We ran HSE06 on a chromium-for-indium substitution (CrIn) in zinc-blende InP (F-43m, #216) (spin magnetic moments of 2 and 3 μB in charge states +1 and 0, respectively) (remark: may be a broken-symmetry spin state) and found that its ΔQ (+1/0) is 2.41 amu^½ Å and its max. atomic displacement, +1/0 is 0.15 Å. When interstitial C near the interface of HfO2/SiO2 on Si(001) (model 2) (0.1 Å into the amorphous SiO2 from interface 3, the second interface of SiO2 with HfO2, bonded to 2 O + 1 Si at charge +2, bonded to 1 Hf + 1 O + 1 Si at charge -1) is calculated with HSE06 (remark: one site in one model; includes a wider rearrangement of the stack; not converged with the cell's size; this method missed its lab check; includes rebonding), the ΔQ (+2/0) is 23.2 amu^½ Å. We ran DD-r2SCAN on a pair made of substitutional carbon and substitutional phosphorus (CGe–PGe) in diamond-cubic Ge (Fd-3m, #227) (spin magnetic moments of 0 and 1 μB in charge states +1 and 0, respectively) (remark: the pair isn't bound at some charges) and found that its ΔQ (+1/0) is 6.54 amu^½ Å and its max. atomic displacement, +1/0 is 0.73 Å. We ran DD-r2SCAN on a copper-for-germanium substitution (CuGe) in rutile GeO2 (spin magnetic moments of 2 and 1 μB in charge states -1 and -2, respectively) and found that its ΔQ (-1/-2) is 1.13 amu^½ Å and its max. atomic displacement, -1/-2 is 0.09 Å. When a pair made of a fluorine-for-oxygen substitution and a missing oxygen atom (FO–VO) in alpha-Al2O3 (spin magnetic moments of 1 and 0 μB in charge states 0 and -1, respectively) is calculated with HISS, the ΔQ (0/-1) is 1.55 amu^½ Å and the max. atomic displacement, 0/-1 is 0.17 Å. We ran HSE06 on interstitial H near the interface of HfO2 on Ge(001) (0.4 Å into the Ge from interface 2, the lower (001) face of Ge against HfO2, bonded to 1 O at charge +1, bonded to 1 O at charge -1) (remark: one site in one model; one charge is only metastable; includes a wider rearrangement of the stack; the H stays a proton, with its electrons on the stack's own atoms; its depth differs with its charge; this method missed its lab check; includes rebonding) and found that its ΔQ (+1/-1) is 22.4 amu^½ Å. We ran HSE06 on interstitial C in monoclinic ZrO2 (P21/c) (net spin 1 μB at charge +1 and 0 μB at charge 0) (remark: one charge is never the lowest (negative U)) and found that its ΔQ (+1/0) is 1.95 amu^½ Å and its max. atomic displacement, +1/0 is 0.24 Å. We ran r2SCAN on N on S's site in 2H-WS2 (P63/mmc) (net spin 1 μB at charge 0 and 0 μB at charge -1) (remark: depends on the cell's size) and found that its ΔQ (0/-1) is 0.44 amu^½ Å and its max. atomic displacement, 0/-1 is 0.03 Å. When a pair made of a calcium-for-gallium substitution and a phosphorus-for-nitrogen substitution (CaGa–PN) in wurtzite GaN (P63mc, #186) (total magnetization (μB): 1 for q = +2, 0 for q = +1, metastable minimum for q = +1) is calculated with DD-r2SCAN (remark: it has rearranged away from the named sites; one charge is never the lowest (negative U)), the ΔQ (+2/+1) is 2.79 amu^½ Å and the max. atomic displacement, +2/+1 is 0.21 Å. When a pair made of a magnesium-for-hafnium substitution and interstitial hydrogen (Mg_Hf–H_i) in ordered Hf0.5Zr0.5O2 (Pc, #7) (total magnetization (μB): 1 for q = +2, 0 for q = +1, metastable minimum for q = +1) is calculated with DD-r2SCAN, the ΔQ (+2/+1) is 3.09 amu^½ Å and the max. atomic displacement, +2/+1 is 0.21 Å. We ran r2SCAN on interstitial ruthenium (Ru_i) in 4H-SiC (P63mc, #186) (total magnetization (μB): 1 for q = +1, 0 for q = 0, metastable minimum for q = +1) (remark: one charge is never the lowest (negative U)) and found that its ΔQ (+1/0) is 1.11 amu^½ Å and its max. atomic displacement, +1/0 is 0.08 Å. We ran DD-r2SCAN on W on In's site next to a vacancy of Zn in InGaZnO4 (P2/m) (with its cations ordered, on the In site with 6 O neighbours at a mean 2.19 Å, net spin 0 μB at charge +1 and 1 μB at charge 0) and found that its ΔQ (+1/0) is 2.43 amu^½ Å and its max. atomic displacement, +1/0 is 0.23 Å.